Calculated properties

compound, functional, remark, forward activation barrier from the adsorbed reactant [eV]
MoHF4* → MoF4* + H* on Mo(110), r2SCAN+rVV10//rev-vdW-DF2, the same calculation in rev-vdW-DF2 missed its lab check, 0.03